{"formula": "NiAl8", "sg": "I4/mmm", "case": "Si at the Al position (SiAl) (next to 11 Al and 1 Ni), sublattice concentration 1/24", "xc": "HSE06", "remark": "doubtful", "energy of substitution [eV]": 0.40}
{"formula": "Mn2CuAs2O8", "sg": "P-1", "case": "neutral interstitial H atom (H_i), supercell size: 26 atoms", "xc": "r2SCAN", "net spin magnetisation per cell [μ_B]": 21, "maximum spin magnetic moment on a single atom [μ_B]": 4.345}
{"formula": "Ca2Pb4Te2Se3S", "sg": "Pmmm", "xc": "r2SCAN-L", "median energy of optical transitions [eV]": 3.280}
{"formula": "3R-molybdenum disulfide", "case": "Sb at the S position (SbS) (site 2 of 2), sublattice concentration 1/32", "xc": "vdW-DF", "theoretical largest energy gap near the Fermi level [eV]": 0.788, "theoretical E_LUMO − E_HOMO [eV]": 0.000}